When TaAu5 (space group C2/m, monoclinic) is calculated with MS1, the density of states N(E) averaged over approximately EF ± 0.2 eV is 0.427 states/eV per atom. We ran DFT-LDA on IrPt4 (space group I4/m, tetragonal) (+2% uniaxial strain along [110]) and found that its density of states N(E) averaged over approximately EF ± 0.2 eV is 1.518 states/eV per atom, its E_strain is 4.355 meV atom⁻¹ and its σ_uniaxial (tensile > 0) is 4.535 GPa.